DFT results

amorphous SiO2 bearing 4.1 Si-CH3 per nm², with adsorbed GeH4, molecularly adsorbed at 0.69 per nm² by HSE06-D3//r2SCAN+rVV10 (remark: not checked against measurements; one small patch, and a learned potential made the glass) -> adsorption energy E_ads (negative = exothermic) -0.41 eV